| Formula | System | Method | Remark | Surface formation energy (mean of both faces, relative to the crystal and free NH3 and H2O at 0 K) [J/m^2] | E_rel w.r.t. bulk monoclinic P21/c, NH3(g) and H2O(g) at 0 K [meV per cation] | Formation energy per NH replacing one O of the pristine slab, using NH3 and producing H2O (negative if favorable) [eV] |
|---|---|---|---|---|---|---|
| free-standing HfO2 slab (parent phase: monoclinic P21/c, orientation: (111), cation layers: 5) | with 2 × (O replaced by NH) on each face per 49 Å² cell | r²SCAN on r²SCAN+rVV10 geometries | not checked against measurements | 2.1 | 647.0 | 0.980 |